Calculated properties

PBEsol gives ZnTiO3 (zinc metatitanate) (space group P-1) (remark: without LO-TO splitting) a top zone-centre optical mode of 840 cm⁻¹.